DFT results

Formula, Symmetry, Theory, Result, expt.
tetragonal Na2SrV4O12, P4/nbm, r²SCAN, average on-site harmonic force constant for sodium 39 N/m; average on-site harmonic force constant for strontium 118 N/m; average on-site harmonic force constant for vanadium 783 N/m; average on-site harmonic force constant for oxygen 257 N/m, -
cubic Tm2O3, Ia-3, r²SCAN, highest lattice vibrational frequency 627 1/cm; highest zone-centre LO frequency 623 1/cm; DOS-weighted average phonon frequency ωav 316 1/cm; Debye temperature ΘD based on the mean phonon frequency ⟨ω⟩ 607 K; largest phonon band gap 60 1/cm; ZPE 58.8 meV per atom, "Debye temperature 365.6 K (Mn2O3 type, polycrystal, 293 K, from elastic constants, 96% dense)"
orthorhombic Zr2MoO4(PO4)2, Pbcn, r²SCAN, average on-site harmonic force constant for zirconium 389 N/m; average on-site harmonic force constant for molybdenum 997 N/m; average on-site harmonic force constant for phosphorus 1009 N/m; average on-site harmonic force constant for oxygen 323 N/m, -
tetragonal ordered Sn0.5Si0.5Se2, P-42c, r²SCAN, no 2.618; n (E ∥ c) 2.653, -